Crystal  System  Theory  Remark  Result
bare ruthenium(0001)  MoCl5 adsorbed on a full inhibitor layer of butylphosphonic acid (bound by BuPO3H2 → PC4H10O3* + ½ H2; 5.7 per nm²), less one molecule per cell,, 1.57 nm² periodic slab model  transition-state theory on rev-vdW-DF2//r2SCAN+rVV10  not checked against measurements; each molecule is taken to wait as the bound ion; the adsorbed precursor is ionized, so this holds only at about one per cell; the reference layer relaxed to a lower form; with estimated vibrations  Arrhenius parameter Ea of molecular desorption at 400 °C 1.53 eV; log10(k_des/s⁻¹) for molecular desorption at 250 °C 2.1; log10(k_des/s⁻¹) for molecular desorption at 400 °C 5.4; log10(k_des/s⁻¹) for molecular desorption at 550 °C 7.5
amorphous SiO2 with 4.1×10¹⁴ OH/cm²  phenylphosphonic acid adsorbed, 1.45 nm² periodic slab model  transition-state theory on r2SCAN+rVV10  not checked against measurements; one patch of a glass that a learned potential made; the slab has a lower form  Arrhenius parameter Ea of molecular desorption at 250 °C 1.59 eV; log10 of the attempt frequency for molecular desorption in s⁻¹ at 250 °C 19.8; log10(k_des/s⁻¹) for molecular desorption at 150 °C 0.8; log10(k_des/s⁻¹) for molecular desorption at 250 °C 4.5; log10(k_des/s⁻¹) for molecular desorption at 350 °C 6.9; log10(k_des/s⁻¹) for molecular desorption at 450 °C 8.7
a-Si3N4 with an areal density of 4.3 per nm² for NH2 and 4.3 per nm² for NH  (ethylcyclopentadienyl)(pyrrolyl)ruthenium adsorbed on a full inhibitor layer of acetylacetone (enol) (bound by Hacac + NH2* → C5H7O2* + NH3; 3.4 per nm²), less one molecule per cell,, 1.16 nm² periodic slab model  transition-state theory on r2SCAN+rVV10  not checked against measurements; one patch of a glass that a learned potential made; the slab has a lower form; with estimated vibrations  Arrhenius parameter Ea of molecular desorption at 250 °C 0.75 eV; log10 of the attempt frequency for molecular desorption in s⁻¹ at 250 °C 18.0; log10(k_des/s⁻¹) for molecular desorption at 150 °C 8.9; log10(k_des/s⁻¹) for molecular desorption at 250 °C 10.7; log10(k_des/s⁻¹) for molecular desorption at 350 °C 11.8
amorphous HfO2 with 6.7 OH per nm²  tetrakis(ethylmethylamido)hafnium adsorbed on a full inhibitor layer of aniline (bound by aniline + OH* → C6H6N* + H2O; 4.2 per nm²), less one molecule per cell,, 1.19 nm² cell  transition-state theory on ωB97M-V//r2SCAN+rVV10  not checked against measurements; crowded by its periodic images; one patch of a glass that a learned potential made; with estimated vibrations  Arrhenius parameter Ea of molecular desorption at 250 °C 1.05 eV; log10(k_des/s⁻¹) for molecular desorption at 150 °C 7.9; log10(k_des/s⁻¹) for molecular desorption at 250 °C 10.3; log10(k_des/s⁻¹) for molecular desorption at 350 °C 11.9
bare tungsten(110)  MoCl5 adsorbed on a full inhibitor layer of butyltrihydroxysilane (bound by Si(nBu)(OH)3 → SiC4H11O3* + ½ H2; 5.4 per nm²), 1.48 nm² periodic slab model  transition-state theory on optB88-vdW//r2SCAN+rVV10  not checked against measurements; each molecule is taken to wait as the bound ion; the adsorbed precursor is ionized, so this holds only at about one per cell; with estimated vibrations  Arrhenius parameter Ea of molecular desorption at 400 °C 1.67 eV; log10(k_des/s⁻¹) for molecular desorption at 250 °C 0.7; log10(k_des/s⁻¹) for molecular desorption at 400 °C 4.3; log10(k_des/s⁻¹) for molecular desorption at 550 °C 6.6
amorphous Al2O3 with 7.2×10¹⁴ OH/cm²  tricarbonyl(cycloheptatriene)molybdenum adsorbed on a full inhibitor layer of acetic acid (bound by AcOH + OH* → C2H3O2* + H2O; 5.4 per nm²), 1.11 nm² periodic slab model  transition-state theory on ωB97M-V//r2SCAN+rVV10  not checked against measurements; one patch of a glass that a learned potential made; the reference layer relaxed to a lower form; the slab has a lower form; with estimated vibrations  Arrhenius parameter Ea of molecular desorption at 250 °C 0.69 eV; log10(k_des/s⁻¹) for molecular desorption at 150 °C 9.7; log10(k_des/s⁻¹) for molecular desorption at 250 °C 11.3; log10(k_des/s⁻¹) for molecular desorption at 350 °C 12.4